First-principles data

With r²SCAN+rVV10, we obtain for the band of the rock of CH3 bonded to O (6 modes per cell) at the reacting site before the step O-Hf(OMe)3* + H2O → O-Hf(OH)(OMe)2* + MeOH (earlier: Hf(OMe)4 monomer binds at O-H and loses OMe as MeOH) on hydroxylated α-cristobalite SiO2(101) (single silanols, 4.9 OH/nm²) (computational cell 1.6 nm² in area) (remark: such values missed their lab check in r2SCAN+rVV10) a harmonic wavenumber of the band's lowest mode of 1172 cm-1, a harmonic wavenumber of the band's highest mode of 1185 cm-1, a harmonic wavenumber (as seen by a field normal to the surface) of 1184 cm-1 and a harmonic wavenumber (as seen by a field parallel to the surface) of 1179 cm-1. Calculations on the band of the bend of CH bonded to two C and Rh (mixed with the C-C stretch of CH bonded to two C and Rh; the highest in wavenumber of 6 such; 2 modes per cell) at the reacting site after the step RuCp2 → Ru(C5H5)* + C5H5* on bare Rh(111) (1.0 nm² cell) with r²SCAN+rVV10 (remark: such values missed their lab check in r2SCAN+rVV10; the product may have lower forms) yield a harmonic wavenumber of the band's lowest mode of 1361 cm-1 and a harmonic wavenumber of the band's highest mode of 1386 cm-1. Calculations on the band of the rock of CH3 bonded to C (mixed with the twist of CH2 bonded to Al and C; wag of CH2 bonded to Al and C; the lower in wavenumber of 2 such; 4 modes per cell) at the reacting site after the step O-H* + AlEt3 → O-AlEt2* + C2H6 on hydroxylated monoclinic HfO2(-111), with 2.3 terminal OH and 2.3 bridging OH per nm² (1.3 nm² cell) with r²SCAN+rVV10 (remark: such values missed their lab check in r2SCAN+rVV10; the product may have lower forms) yield a harmonic wavenumber of the band's lowest mode of 888 cm-1, a harmonic wavenumber of the band's highest mode of 965 cm-1, a harmonic wavenumber (as seen by a field normal to the surface) of 958 cm-1 and a harmonic wavenumber (as seen by a field parallel to the surface) of 941 cm-1. Calculations on the band of the bend of CH bonded to two C and Co (mixed with the bend of CH bonded to two C; the highest in wavenumber of 3 such; 2 modes per cell) at the reacting site after the step aniline → NHPh* + H* (aniline dissociates at a bond to H) on clean Co(0001) (computational cell 0.8 nm² in area) with r²SCAN+rVV10 (remark: such values missed their lab check in r2SCAN+rVV10; the product may have lower forms) yield a harmonic wavenumber of the band's lowest mode of 1380 cm-1 and a harmonic wavenumber of the band's highest mode of 1408 cm-1. With r²SCAN+rVV10, we obtain for the band of the symmetric Ti-O stretch of O bonded to three Ti (the lower in wavenumber of 2 such; 7 modes per cell) on TiN(111) with a full layer of O on the sites of the next N layer and H on one O in three (computational cell 0.9 nm² in area) (remark: such values missed their lab check in r2SCAN+rVV10; an idealized termination) a harmonic wavenumber of the band's lowest mode of 519 cm-1 and a harmonic wavenumber of the band's highest mode of 559 cm-1. With r²SCAN+rVV10, we obtain for the band of the bend of SiH bonded to three Si (2 modes per cell) at the reacting site before the step Cl* + H* → HCl(g) (at neighbouring atoms of two dimers in one row (Si-Cl and Si-H)) on otherwise clean Si0.75Ge0.25(001)-2×1 (computational cell 2.4 nm² in area) a harmonic wavenumber of the band's lowest mode of 593 cm-1 and a harmonic wavenumber of the band's highest mode of 616 cm-1.